Computed values

We ran r2SCAN+rVV10 on the HfRu(100)/Ba3Nb2O8(01-12) interface (remark: this method failed a lab check: work of separation) and found that its work of separation (WoS) is 1.43 J/m².
We ran r2SCAN with HSE06 band edges on Os3Sb deposited on a-HfO2 (remark: a learned potential made the glass; doubtful) and found that its p-type Schottky barrier is 3.037 eV.
We ran r2SCAN+rVV10 on the B4C(010)/CdO(100) interface and found that its work of separation (WoS) is 3.26 J/m², its shortest interatomic distance across the interface is 1.39 Å and its interface dipole potential step ΔV is 0.91 eV.
We ran HSE06+SOC on the junction between GaAsSb (43.75% Sb) and InP, (001) orientation, at the in-plane lattice constant of InP and found that its ΔEc (InP relative to GaAs0.5625Sb0.4375) is -0.094 eV, its ΔEv (GaAs0.5625Sb0.4375 relative to InP) is 0.787 eV, its calculated band gap Eg of GaAs0.5625Sb0.4375 is 0.690 eV and its calculated band gap Eg of InP is 1.384 eV.
When a ZrNi2Ga/AlP(001) Schottky contact is calculated with r²SCAN, the interface energy E_int is 0.70 J/m².
When the As2Te3(201)/ZnSe(110) interface is calculated with r2SCAN+rVV10, the work of separation (WoS) is 0.18 J/m², the shortest interatomic distance across the interface is 2.81 Å and the interface dipole potential step ΔV is -0.38 eV.
We ran r2SCAN+rVV10 on the Nb3Ge(110)/Gd2O3(110) interface (remark: this method failed a lab check: work of separation) and found that its work of separation (WoS) is 2.24 J/m².
We ran a dielectric-dependent hybrid+SOC on the junction between LaGa0.25Sc0.75O3 and BiScO3, (001) orientation, at the in-plane lattice constant of LaGa0.25Sc0.75O3 (remark: this method failed a lab check: barrier for electrons) and found that its ΔEc (BiScO3 relative to LaGa0.25Sc0.75O3) is -1.954 eV.
When a ScCu2Ga/CdSe(0001) Schottky contact is calculated with r²SCAN, the interface energy E_int is -1.01 J/m².
We ran r2SCAN+rVV10 on the PtGe2(110)/InP(110) interface and found that its shortest interatomic distance across the interface is 2.32 Å and its interface dipole potential step ΔV is -0.14 eV.
We ran r2SCAN+rVV10 on the tetragonal ZrO2(101)/Rh(111) interface (remark: it rests on a soft mode; an idealized interface; this method failed its lab check) and found that its relaxed-ion inverse interface capacitance is 0.4 m²/F and its extra SiO₂-equivalent thickness with electronic and lattice screening is 0.1 Å.
When Fm-3m Rb2Te(110) on Ia-3d Y3Al5O12(110) is calculated with r2SCAN+rVV10, the shortest interatomic distance across the interface is 2.61 Å.